| Crystal | Space group | Case | Method | Remark | Result |
|---|---|---|---|---|---|
| orthorhombic Y₂Os | #62 | (001) surface plane | DFT (r2SCAN) | on (001), next to Os and Y | r2SCAN dissociative adsorption energy of CH₄ (adjacent fragments) -0.57 eV |
| trigonal InSiSe₃ | #162 | - | r²SCAN+rVV10 | - | elastic shear modulus 19 GPa; Young's modulus of elasticity 47 GPa |
| monoclinic Sr₇Cu₈MgO₁₆ | #8 | - | r²SCAN+U | - | crystallographic density Dx 5.62 g/cc |
| monoclinic AgIrTe₄ | #10 | - | DFT (r2SCAN) | - | crystallographic density Dx 8.20 g/cc; ΔE vs. competing phases 35 meV/atom; atomisation energy per atom 3.37 eV per atom; N(EF) 0.25 per eV per atom |
| monoclinic La₃U₂O₁₀ | #8 | - | r²SCAN+U | - | highest magnetic moment on any atom 0.88 μ_B; net magnetization 0.05 T; E(lowest non-FM order) − E(FM) 114 meV per magnetic atom |
| hexagonal LiSnN | #186 | - | r²SCAN+rVV10 | - | average volume per atom 14.9 Å^3/atom |
| wolframite-type MnMoO₄ | - | (111̄) surface plane | DFT (r2SCAN) | - | surface energy per unit area 0.71 J/m^2 |
| Ca2TaMoO6 | P21/c | - | r²SCAN+U+rVV10 | - | calculated band gap 2.51 eV |